DFT results

ErPt5Ga2 in I4/mmm, (114) surface by r²SCAN -> workfunction 4.8 eV
ScMnB2 in Pnma, (201) surface by r²SCAN -> workfunction 4.0 eV
TiTaAl2 in I4/mmm, (100) surface by r²SCAN -> workfunction 4.1 eV
Ta7PdSe in P4/nmm, (001) surface by rev-vdW-DF2 -> workfunction 4.0 eV
LiFeIr2 in Fm-3m, (111) surface by r²SCAN -> workfunction 3.8 eV
ε1-Cu3Ge(010) surface by r²SCAN -> workfunction 4.8 eV [experiment: Cu3Ge (ε1, orthorhombic, Pmmn): work function 4.47 eV (film, epitaxial on c-plane sapphire, average, calibrated against HOPG, KPFM)]
MoSi2-type Ni2Ta(110) surface, ISPIN = 1 by GGA-PBEsol -> workfunction 4.8 eV
Ta2Sc4N7(110) surface in I4/mmm, No. 139 by r²SCAN+rVV10 -> workfunction 3.2 eV
Ga2Pt3K(10-10) surface in P6/mmm, No. 191 by r²SCAN -> workfunction 2.9 eV
BeLa2SrN3(210) surface in P4/mmm, No. 123 by GGA-PBEsol -> workfunction 2.1 eV
Ta5CN4(01-18) surface in R-3m, No. 166 by r²SCAN -> workfunction 4.7 eV
Zr2GaSi3 in Pmma, (102) surface by r²SCAN -> workfunction 4.4 eV